LAK on r2SCAN geometries predicts that an O atom (bonded to 1 In and 2 Ga at 1.82 to 2.21 Å) in low-density a-InGaZnO4 (ρ = 5.53 g/cm³) (quenched sample no. 7, free of defects) (remark: such values missed their lab check; a learned potential made the glass) has a quadrupole coupling C_Q of ¹⁷O of 5.12 MHz. r²SCAN predicts that an O atom (bonded to 4 In at 2.08 to 2.42 Å) in a-In-Ga-O (cation ratio In:Ga = 2:1) (quenched sample no. 1, free of defects) (remark: such values missed their lab check; a learned potential made the glass) has a quadrupole coupling C_Q of ¹⁷O of 2.94 MHz and a field-gradient asymmetry η of 0.25. r²SCAN gives an O atom (bonded to 2 In and 1 Ga; 3.24 Å from the defect) at an O vacancy (charge +2; the missing O was bonded to 1 In and 2 Ga; nearest metals Ga at 2.6 Å, In at 2.7 Å, Ga at 3.1 Å, Ga at 3.3 Å and Zn at 3.4 Å) in amorphous InGaZnO_x (In/Ga/Zn molar ratio 1/4/1) (remark: such values missed their lab check; a learned potential made the glass; includes a lasting rearrangement of the glass) a quadrupole coupling C_Q of ¹⁷O of 5.83 MHz and a field-gradient asymmetry η of 0.16. r²SCAN predicts that an O atom (bonded to 3 In and 1 Ga; 2.81 Å from the defect) at interstitial H (charge -1; as H on metal; nearest metals Zn at 1.6 Å, Zn at 1.7 Å, Ga at 3.1 Å, In at 3.3 Å and In at 3.3 Å) in amorphous InGaZnO_x (In/Ga/Zn molar ratio 3/1/2) (remark: such values missed their lab check; a learned potential made the glass; usually not the lowest form at this charge) has a quadrupole coupling C_Q of ¹⁷O of 3.80 MHz and a field-gradient asymmetry η of 0.47. LAK on r2SCAN geometries predicts that an O atom (bonded to 2 In and 2 Zn; 2.83 Å from the defect) at an O vacancy (charge +2; the missing O was bonded to 2 In and 1 Zn; nearest metals Zn at 2.1 Å, In at 2.4 Å, In at 2.4 Å, Zn at 3.0 Å and In at 3.3 Å) in amorphous InGaZnO_x (In/Ga/Zn molar ratio 5/1/6) (remark: such values missed their lab check; a learned potential made the glass; includes a lasting rearrangement of the glass) has a quadrupole coupling C_Q of ¹⁷O of -2.66 MHz. r²SCAN predicts that an O atom (bonded to 2 Ga and 2 Zn; 3.08 Å from the defect) at an O vacancy holding one H (charge +1; as H on metal; the missing O was bonded to 3 Ga; nearest metals Ga at 1.9 Å, Ga at 2.4 Å, Ga at 2.6 Å, Ga at 3.0 Å and Zn at 3.3 Å) in a-Ga-Zn-O (cation ratio Ga:Zn = 2:1) (remark: such values missed their lab check; a learned potential made the glass; includes a lasting rearrangement of the glass) has a quadrupole coupling C_Q of ¹⁷O of -3.30 MHz and a field-gradient asymmetry η of 0.33. LAK on r2SCAN geometries predicts that an O atom (bonded to 2 Ga and 1 Zn at 1.84 to 2.00 Å) in amorphous InGaZnO_x (In/Ga/Zn molar ratio 1/3/6) (quenched sample no. 4, free of defects) (remark: such values missed their lab check; a learned potential made the glass; the sign means little, as η is near 1) has a quadrupole coupling C_Q of ¹⁷O of -5.26 MHz. HSE06 on r2SCAN geometries gives an O atom (bonded to 3 In and 1 Zn; 3.20 Å from the defect) at an O vacancy holding two H (charge 0; as two H on metals; the missing O was bonded to 4 In; nearest metals In at 2.1 Å, In at 2.2 Å, In at 2.7 Å, In at 3.0 Å and In at 3.5 Å) in amorphous In-Zn oxide (In:Zn = 2:1) (remark: such values missed their lab check; a learned potential made the glass; the structure isn't a minimum in HSE06) a quadrupole coupling C_Q of ¹⁷O of -1.33 MHz. LAK on r2SCAN geometries gives an O atom (bonded to 2 In and 1 Ga; to 3 In and 1 Ga without the defect; 3.11 Å from the defect) at an O vacancy (charge +2; the missing O was bonded to 1 In and 3 Ga; nearest metals In at 2.0 Å, Ga at 2.3 Å, Ga at 2.5 Å, Ga at 2.6 Å and Ga at 2.9 Å) in a-In-Ga-O (cation ratio In:Ga = 1:1) (remark: such values missed their lab check; a learned potential made the glass) a quadrupole coupling C_Q of ¹⁷O of 4.13 MHz. LAK on r2SCAN geometries predicts that an O atom (bonded to 3 Ga; 3.96 Å from the defect) at interstitial H (charge -1; as H on metal; nearest metals Ga at 1.6 Å, Ga at 2.0 Å, Ga at 2.7 Å, Ga at 2.8 Å and Ga at 3.2 Å) in amorphous Ga2O3 (remark: such values missed their lab check; a learned potential made the glass; usually not the lowest form at this charge) has a quadrupole coupling C_Q of ¹⁷O of 4.51 MHz. HSE06 on r2SCAN geometries gives an O atom (bonded to 1 In and 2 Ga; to 1 In, 2 Ga and 1 Zn without the defect; 3.48 Å from the defect) at interstitial H (charge +1; as a hydroxyl; nearest metals Ga at 2.4 Å, Ga at 2.5 Å, Ga at 2.8 Å, Ga at 2.8 Å and In at 3.2 Å) in amorphous InGaZnO_x (In/Ga/Zn molar ratio 2/3/1) (remark: such values missed their lab check; a learned potential made the glass) a quadrupole coupling C_Q of ¹⁷O of -3.78 MHz. r2SCAN with semicore states predicts that an O atom (bonded to 2 Ga and 2 Zn at 1.89 to 2.09 Å) in amorphous In-Ga-Zn oxide (In:Ga:Zn = 1:1:2) (defect-free, quenched sample 6) (remark: such values missed their lab check; a learned potential made the glass) has a quadrupole coupling C_Q of ¹⁷O of 2.17 MHz. HSE06 on r2SCAN geometries gives an O atom (bonded to 3 In and 1 Zn; 3.03 Å from the defect) at an O vacancy holding two H (charge 0; as two H on metals; the missing O was bonded to 1 In and 2 Zn; nearest metals Zn at 2.2 Å, In at 2.2 Å, Zn at 2.4 Å, In at 2.9 Å and Zn at 3.2 Å) in amorphous In-Ga-Zn oxide (In:Ga:Zn = 2:1:3) (remark: such values missed their lab check; a learned potential made the glass) a quadrupole coupling C_Q of ¹⁷O of 2.70 MHz. LAK on r2SCAN geometries gives an O atom (bonded to 2 In and 1 Ga at 1.83 to 2.20 Å) in amorphous InGaZnO_x (In/Ga/Zn molar ratio 3/2/1) (quenched sample no. 2, free of defects) (remark: such values missed their lab check; a learned potential made the glass) a quadrupole coupling C_Q of ¹⁷O of 4.60 MHz. r²SCAN gives an O atom (bonded to 2 In and 2 Zn; 2.11 Å from the defect) at an O vacancy holding two H (charge +2; as one H on metal and a hydroxyl; the missing O was bonded to 1 In and 3 Zn; nearest metals Zn at 2.0 Å, Zn at 2.3 Å, Zn at 2.4 Å, In at 2.4 Å and Zn at 3.2 Å) in a-In-Zn-O (cation ratio In:Zn = 1:3) (remark: such values missed their lab check; a learned potential made the glass) a quadrupole coupling C_Q of ¹⁷O of -1.21 MHz and a field-gradient asymmetry η of 0.88. LAK on r2SCAN geometries gives an O atom (neighbours In at 2.15 Å (which has 3 O), In at 2.17 Å (5 O), In at 2.19 Å (5 O), In at 2.37 Å (6 O); 2.45 Å from the defect) at an O vacancy (charge 0; the missing O was bonded to 3 In; nearest metals In at 1.5 Å, In at 1.9 Å, In at 2.6 Å, In at 3.0 Å and In at 3.5 Å) in amorphous InGaZnO_x (In/Ga/Zn molar ratio 10/1/1) (remark: such values missed their lab check; a learned potential made the glass) a quadrupole coupling C_Q of ¹⁷O of 1.63 MHz and a field-gradient asymmetry η of 0.30. HSE06 on r2SCAN geometries gives an O atom (bonded to 1 Ga and 3 Zn; 2.92 Å from the defect) at an O vacancy holding one H (charge +1; as H on metal; the missing O was bonded to 4 Zn; nearest metals Zn at 1.9 Å, Zn at 2.1 Å, Zn at 2.4 Å, Zn at 2.8 Å and Zn at 2.9 Å) in amorphous InGaZnO_x (In/Ga/Zn molar ratio 1/1/4) (remark: such values missed their lab check; a learned potential made the glass) a quadrupole coupling C_Q of ¹⁷O of 2.35 MHz. HSE06 on r2SCAN geometries gives an O atom (bonded to 1 In, 1 Ga and 1 Zn at 1.86 to 2.14 Å) in amorphous InGaZnO_x (In/Ga/Zn molar ratio 2/1/1) (quenched sample no. 2, free of defects) (remark: such values missed their lab check; a learned potential made the glass) a quadrupole coupling C_Q of ¹⁷O of 4.25 MHz. HSE06 on r2SCAN geometries gives an O atom (bonded to 3 In; 3.43 Å from the defect) at an O vacancy (charge 0; the missing O was bonded to 3 In and 1 Ga; nearest metals In at 1.7 Å, Ga at 1.7 Å, In at 2.6 Å, In at 2.8 Å and In at 3.5 Å) in amorphous InGaZnO_x (In/Ga/Zn molar ratio 3/1/1) (remark: such values missed their lab check; a learned potential made the glass) a quadrupole coupling C_Q of ¹⁷O of 5.85 MHz. r2SCAN with semicore states gives an O atom (bonded to 1 Ga and 3 Zn at 1.84 to 2.14 Å) in amorphous Ga-Zn oxide (Ga:Zn = 1:2) (defect-free, quenched sample 1) (remark: such values missed their lab check; a learned potential made the glass) a quadrupole coupling C_Q of ¹⁷O of 3.15 MHz. r²SCAN gives an O atom (bonded to 3 In and 1 Zn; 3.20 Å from the defect) at interstitial H (charge -1; as a hydroxyl; nearest metals In at 2.4 Å, In at 2.4 Å, In at 2.5 Å, In at 2.9 Å and Ga at 3.0 Å) in amorphous InGaZnO_x (In/Ga/Zn molar ratio 4/1/1) (remark: such values missed their lab check; a learned potential made the glass; metals trap two of the electrons, and in HSE06 such forms are almost never as stable as charge +1; includes a lasting rearrangement of the glass) a quadrupole coupling C_Q of ¹⁷O of 2.16 MHz and a field-gradient asymmetry η of 0.40. LAK on r2SCAN geometries predicts that an O atom (bonded to 3 In and 1 Zn at 1.98 to 2.34 Å) in a-In-Zn-O (cation ratio In:Zn = 1:1) (quenched sample no. 4, free of defects) (remark: such values missed their lab check; a learned potential made the glass) has a quadrupole coupling C_Q of ¹⁷O of 2.61 MHz. r²SCAN predicts that an O atom (bonded to 2 In and 1 Ga at 1.90 to 2.14 Å) in amorphous In-Ga-Zn oxide (In:Ga:Zn = 5:1:3) (defect-free, quenched sample 3) (remark: such values missed their lab check; a learned potential made the glass) has a quadrupole coupling C_Q of ¹⁷O of -3.90 MHz and a field-gradient asymmetry η of 0.86.